Task: estimate the LAK on r2SCAN geometries result for F-43m GaSb containing 5.5×10²⁰ cm⁻³ of Y_Ga defects (3.12% of Ga sites) (periodic neutral dopants, r2SCAN+rVV10 lattice of the undoped material, dopant site symmetry 3m, SOC not included) (remark: not checked against measurements; another form is close in energy, and other methods may prefer it).
Answer: shift on doping of the lowest level into which the conduction band edge splits 0.034 eV, spectral weight of the lowest level into which the conduction band edge splits 78 %, shift on doping of the second-lowest level into which the conduction band edge splits 0.531 eV and spectral weight of the second-lowest level into which the conduction band edge splits 9 %

Task: estimate the r2SCAN on r2SCAN+rVV10 geometries result for Se-site-doped 2H-WSe₂ (P63/mmc) with an atomic ratio C/(Se + C) of 2.08% (6.7×10²⁰ cm⁻³) (neutral dopants periodically arranged in the layered bulk, cell fixed to the undoped r2SCAN+rVV10 one, spin-orbit interaction omitted) (remark: not checked against measurements).
Answer: shift on doping of the lowest level into which the conduction band edge splits -0.570 eV, spectral weight of the lowest level into which the conduction band edge splits 8 %, shift on doping of the second-lowest level into which the conduction band edge splits 0.050 eV and spectral weight of the second-lowest level into which the conduction band edge splits 80 %

Task: estimate the TASK on r2SCAN geometries result for AlN (space group P63mc) doped with 1.3×10²¹ cm⁻³ Sb (2.78% of the N sublattice) (neutral dopants in a periodic supercell, undoped r2SCAN lattice parameters, without SOC) (remark: not checked against measurements).
Answer: shift on doping of the lowest level into which the conduction band edge splits -0.121 eV, spectral weight of the lowest level into which the conduction band edge splits 82 %, shift on doping of the second-lowest level into which the conduction band edge splits 1.323 eV and spectral weight of the second-lowest level into which the conduction band edge splits 8 %

Task: estimate the LAK on r2SCAN geometries result for GaAlAs2 (P-4m2) with Si on 6.25% of the As sites (1.4×10²¹ cm⁻³) (ordered alloy, periodic array of neutral dopants, at the undoped r2SCAN lattice, no spin-orbit coupling) (remark: not checked against measurements).
Answer: shift on doping of the lowest level into which the conduction band edge splits 0.066 eV, spectral weight of the lowest level into which the conduction band edge splits 50 %, shift on doping of the second-lowest level into which the conduction band edge splits 0.171 eV and spectral weight of the second-lowest level into which the conduction band edge splits 48 %

Task: estimate the TASK on r2SCAN geometries result for 3C-SiC (F-43m) with Ti on 3.12% of the C sites (1.5×10²¹ cm⁻³) (periodic array of neutral dopants, at the undoped r2SCAN lattice, site symmetry 3m, no spin-orbit coupling) (remark: not checked against measurements; the conduction band edge is ill-defined).
Answer: shift on doping of the lowest level into which the conduction band edge splits -0.942 eV, spectral weight of the lowest level into which the conduction band edge splits 10 %, shift on doping of the second-lowest level into which the conduction band edge splits -0.647 eV, spectral weight of the second-lowest level into which the conduction band edge splits 20 %, shift on doping of the third-lowest level into which the conduction band edge splits 0.193 eV and spectral weight of the third-lowest level into which the conduction band edge splits 53 %

Q: What does r2SCAN on r2SCAN+rVV10 geometries give for Te-site-doped 2H-MoTe₂ (P63/mmc) with an atomic ratio N/(Te + N) of 1% (2.6×10²⁰ cm⁻³) (neutral dopants periodically arranged in the layered bulk, cell fixed to the undoped r2SCAN+rVV10 one, spin-orbit interaction omitted) (remark: not checked against measurements; its carriers are neither clearly free nor bound)?
A: The shift on doping of the lowest level into which the conduction band edge splits (minority spin) is 0.022 eV, the spectral weight of the lowest level into which the conduction band edge splits (minority spin) is 82 %, the shift on doping of the second-lowest level into which the conduction band edge splits (minority spin) is 0.145 eV and the spectral weight of the second-lowest level into which the conduction band edge splits (minority spin) is 10 %.

Task: estimate the TASK on r2SCAN geometries result for silicon-doped diamond (Fd-3m, 0.781% of C sites substituted, 1.4×10²¹ cm⁻³) (neutral dopants in a periodic supercell, undoped r2SCAN lattice parameters, without SOC) (remark: not checked against measurements).
Answer: shift on doping of the lowest level into which the conduction band edge splits -0.038 eV, spectral weight of the lowest level into which the conduction band edge splits 61 %, shift on doping of the second-lowest level into which the conduction band edge splits 0.024 eV and spectral weight of the second-lowest level into which the conduction band edge splits 37 %

Task: estimate the DFT-r2SCAN result for 4H-SiC (P63mc) with Tl on 6.25% of the C sites (3.0×10²¹ cm⁻³) (periodic array of neutral dopants, site beside 4 Si (hexagonal), at the undoped r2SCAN lattice, site symmetry 3m, no spin-orbit coupling) (remark: not checked against measurements; the structure may be peculiar to so small a cell; another form is close in energy, and other methods may prefer it; the conduction band edge is ill-defined).
Answer: shift on doping of the lowest level into which the conduction band edge splits -2.759 eV, spectral weight of the lowest level into which the conduction band edge splits 10 %, shift on doping of the second-lowest level into which the conduction band edge splits 0.014 eV, spectral weight of the second-lowest level into which the conduction band edge splits 13 %, shift on doping of the third-lowest level into which the conduction band edge splits 0.284 eV and spectral weight of the third-lowest level into which the conduction band edge splits 35 %

Q: What does DFT-r2SCAN give for 0.781 at.% O-substituted Ge (Fd-3m, impurity density 3.4×10²⁰ cm⁻³) (periodic array of neutral dopants, at the undoped r2SCAN lattice, site symmetry mm2, no spin-orbit coupling, conduction band edge taken at L) (remark: not checked against measurements; another form is close in energy, and other methods may prefer it; its carriers are neither clearly free nor bound)?
A: The shift on doping of the lowest level into which the conduction band edge splits is -0.096 eV, the spectral weight of the lowest level into which the conduction band edge splits is 21 %, the shift on doping of the second-lowest level into which the conduction band edge splits is -0.024 eV, the spectral weight of the second-lowest level into which the conduction band edge splits is 10 %, the shift on doping of the third-lowest level into which the conduction band edge splits is 0.034 eV and the spectral weight of the third-lowest level into which the conduction band edge splits is 25 %.

Q: What does LAK on r2SCAN geometries give for AlSb (F-43m) with Si on 6.25% of the Al sites (1.1×10²¹ cm⁻³) (periodic array of neutral dopants, at the undoped r2SCAN+rVV10 lattice, no spin-orbit coupling) (remark: not checked against measurements; its carriers are neither clearly free nor bound; the conduction band edge is ill-defined)?
A: The shift on doping of the lowest level into which the conduction band edge splits (majority spin) is -0.278 eV, the spectral weight of the lowest level into which the conduction band edge splits (majority spin) is 40 %, the shift on doping of the second-lowest level into which the conduction band edge splits (majority spin) is 0.041 eV and the spectral weight of the second-lowest level into which the conduction band edge splits (majority spin) is 57 %.

Q: What does LAK on r2SCAN geometries give for cubic BN (F-43m) with Si on 6.25% of the N sites (5.3×10²¹ cm⁻³) (periodic array of neutral dopants, at the undoped r2SCAN lattice, site symmetry -43m, no spin-orbit coupling) (remark: not checked against measurements; another form is close in energy, and other methods may prefer it; its carriers are neither clearly free nor bound)?
A: The shift on doping of the lowest level into which the conduction band edge splits (minority spin) is 0.007 eV, the spectral weight of the lowest level into which the conduction band edge splits (minority spin) is 66 %, the shift on doping of the second-lowest level into which the conduction band edge splits (minority spin) is 0.050 eV and the spectral weight of the second-lowest level into which the conduction band edge splits (minority spin) is 29 %.

Q: What does DFT-r2SCAN give for GaAlAs₂:C (P-4m2, [C] = 6.8×10²⁰ cm⁻³, 3.12% of As sites) (ordered alloy, periodically repeated neutral dopants, lattice constants fixed at the undoped r2SCAN values, no SOC) (remark: not checked against measurements)?
A: The shift on doping of the lowest level into which the conduction band edge splits is -0.127 eV, the spectral weight of the lowest level into which the conduction band edge splits is 27 %, the shift on doping of the second-lowest level into which the conduction band edge splits is 0.051 eV, the spectral weight of the second-lowest level into which the conduction band edge splits is 49 %, the shift on doping of the third-lowest level into which the conduction band edge splits is 0.103 eV and the spectral weight of the third-lowest level into which the conduction band edge splits is 21 %.

Task: estimate the LAK on r2SCAN+rVV10 geometries result for S-site-doped 2H-MoS₂ (P63/mmc) with an atomic ratio N/(S + N) of 1.56% (5.8×10²⁰ cm⁻³) (neutral dopants periodically arranged in the layered bulk, cell fixed to the undoped r2SCAN+rVV10 one, spin-orbit interaction omitted) (remark: not checked against measurements).
Answer: shift on doping of the lowest level into which the conduction band edge splits 0.025 eV, spectral weight of the lowest level into which the conduction band edge splits 68 %, shift on doping of the second-lowest level into which the conduction band edge splits 0.088 eV and spectral weight of the second-lowest level into which the conduction band edge splits 27 %

Q: What does DFT-r2SCAN give for 4H-SiC (P63mc) with Pb on 1.56% of the Si sites (7.6×10²⁰ cm⁻³) (periodic array of neutral dopants, site beside 4 C (hexagonal), at the undoped r2SCAN lattice, site symmetry 3m, no spin-orbit coupling) (remark: not checked against measurements; another form is close in energy, and other methods may prefer it)?
A: The shift on doping of the lowest level into which the conduction band edge splits is -0.015 eV, the spectral weight of the lowest level into which the conduction band edge splits is 30 %, the shift on doping of the second-lowest level into which the conduction band edge splits is 0.029 eV and the spectral weight of the second-lowest level into which the conduction band edge splits is 62 %.

Task: estimate the TASK on r2SCAN geometries result for AlN (P63mc) with Te on 6.25% of the N sites (3.0×10²¹ cm⁻³) (periodic array of neutral dopants, at the undoped r2SCAN lattice, no spin-orbit coupling) (remark: not checked against measurements; the structure may be peculiar to so small a cell; the conduction band edge is ill-defined).
Answer: shift on doping of the lowest level into which the conduction band edge splits (minority spin) -1.173 eV, spectral weight of the lowest level into which the conduction band edge splits (minority spin) 32 %, shift on doping of the second-lowest level into which the conduction band edge splits (minority spin) 0.583 eV and spectral weight of the second-lowest level into which the conduction band edge splits (minority spin) 48 %

Q: What does LAK on r2SCAN+rVV10 geometries give for O-substituted 2H-MoS₂ (P63/mmc, 6.25% of the S sublattice, 2.3×10²¹ dopants/cm³) (neutral dopants periodically arranged in the layered bulk, cell fixed to the undoped r2SCAN+rVV10 one, spin-orbit interaction omitted) (remark: not checked against measurements)?
A: The shift on doping of the lowest level into which the conduction band edge splits is 0.044 eV, the spectral weight of the lowest level into which the conduction band edge splits is 70 %, the shift on doping of the second-lowest level into which the conduction band edge splits is 0.170 eV and the spectral weight of the second-lowest level into which the conduction band edge splits is 25 %.

Task: estimate the HSE06 on r2SCAN geometries result for ZnO (space group P63mc) doped with 1.2×10²¹ cm⁻³ Bi (2.78% of the Zn sublattice) (neutral dopants in a periodic supercell, undoped r2SCAN lattice parameters, without SOC) (remark: not checked against measurements).
Answer: shift on doping of the lowest level into which the conduction band edge splits -2.385 eV, spectral weight of the lowest level into which the conduction band edge splits 19 %, shift on doping of the second-lowest level into which the conduction band edge splits 0.222 eV and spectral weight of the second-lowest level into which the conduction band edge splits 78 %

Task: estimate the LAK on r2SCAN geometries result for Si₃Ge:Te (P-4m2, [Te] = 1.9×10²⁰ cm⁻³, 1.56% of Ge sites) (ordered alloy, periodically repeated neutral dopants, lattice constants fixed at the undoped r2SCAN values, no SOC) (remark: not checked against measurements; its carriers are neither clearly free nor bound; the conduction band edge is ill-defined).
Answer: shift on doping of the lowest level into which the conduction band edge splits -0.162 eV, spectral weight of the lowest level into which the conduction band edge splits 76 %, shift on doping of the second-lowest level into which the conduction band edge splits 0.210 eV and spectral weight of the second-lowest level into which the conduction band edge splits 17 %

Task: estimate the TASK on r2SCAN geometries result for β-Ga₂O₃:Pb (C2/m) with [Pb] = 1.6×10²¹ cm⁻³ (4.17% of the Ga sites) (uncharged dopants in a regular array, each next to 6 oxygen atoms, r2SCAN lattice as before doping, mirror-only site symmetry, SOC ignored) (remark: not checked against measurements; another form is close in energy, and other methods may prefer it; the conduction band edge is ill-defined).
Answer: shift on doping of the lowest level into which the conduction band edge splits (minority spin) -1.143 eV, spectral weight of the lowest level into which the conduction band edge splits (minority spin) 45 %, shift on doping of the second-lowest level into which the conduction band edge splits (minority spin) 0.592 eV and spectral weight of the second-lowest level into which the conduction band edge splits (minority spin) 53 %

Q: What does LAK on r2SCAN geometries give for F-43m GaSb containing 5.5×10²⁰ cm⁻³ of Te_Sb defects (3.12% of Sb sites) (periodic dopant array, charge state q = 0, cell fixed to the undoped r2SCAN+rVV10 lattice, no SOC) (remark: not checked against measurements)?
A: The shift on doping of the lowest level into which the conduction band edge splits is -0.127 eV, the spectral weight of the lowest level into which the conduction band edge splits is 67 %, the shift on doping of the second-lowest level into which the conduction band edge splits is 0.029 eV and the spectral weight of the second-lowest level into which the conduction band edge splits is 31 %.

Q: What does HSE06 on r2SCAN geometries give for GaSb (F-43m) with 6.25% of the Ga atoms replaced by C (1.1×10²¹ cm⁻³) (periodic dopant array, charge state q = 0, cell fixed to the undoped r2SCAN+rVV10 lattice, no SOC) (remark: not checked against measurements; its carriers are neither clearly free nor bound; the conduction band edge is ill-defined)?
A: The shift on doping of the lowest level into which the conduction band edge splits (majority spin) is -1.025 eV, the spectral weight of the lowest level into which the conduction band edge splits (majority spin) is 51 %, the shift on doping of the second-lowest level into which the conduction band edge splits (majority spin) is 0.519 eV, the spectral weight of the second-lowest level into which the conduction band edge splits (majority spin) is 32 %, the shift on doping of the third-lowest level into which the conduction band edge splits (majority spin) is 0.987 eV and the spectral weight of the third-lowest level into which the conduction band edge splits (majority spin) is 13 %.

Q: What does TASK on r2SCAN geometries give for MgZnO₂:Ge (space group Pmc2₁) with Ge substituting 12.5% of Mg, [Ge_Mg] = 2.6×10²¹ cm⁻³ (ordered alloy, periodically repeated neutral dopants, lattice constants fixed at the undoped r2SCAN values, no SOC) (remark: not checked against measurements; the host is distorted throughout the cell; the conduction band edge is ill-defined)?
A: The shift on doping of the lowest level into which the conduction band edge splits is -2.613 eV, the spectral weight of the lowest level into which the conduction band edge splits is 25 %, the shift on doping of the second-lowest level into which the conduction band edge splits is 0.682 eV and the spectral weight of the second-lowest level into which the conduction band edge splits is 67 %.

Q: What does LAK on r2SCAN geometries give for the Fd-3m germanium host with vanadium impurities at 3.12% occupancy of the Ge site (1.4×10²¹ cm⁻³) (neutral dopants arranged periodically, fixed undoped r2SCAN cell, without spin-orbit interaction, E_c evaluated at L) (remark: not checked against measurements)?
A: The shift on doping of the lowest level into which the conduction band edge splits (majority spin) is 0.048 eV, the spectral weight of the lowest level into which the conduction band edge splits (majority spin) is 62 %, the shift on doping of the second-lowest level into which the conduction band edge splits (majority spin) is 0.530 eV and the spectral weight of the second-lowest level into which the conduction band edge splits (majority spin) is 17 %.

Q: What does TASK on r2SCAN geometries give for InP (F-43m) with N on 3.12% of the P sites (6.1×10²⁰ cm⁻³) (periodic array of neutral dopants, at the undoped r2SCAN+rVV10 lattice, no spin-orbit coupling) (remark: not checked against measurements)?
A: The shift on doping of the lowest level into which the conduction band edge splits is -0.523 eV, the spectral weight of the lowest level into which the conduction band edge splits is 61 %, the shift on doping of the second-lowest level into which the conduction band edge splits is 0.351 eV and the spectral weight of the second-lowest level into which the conduction band edge splits is 32 %.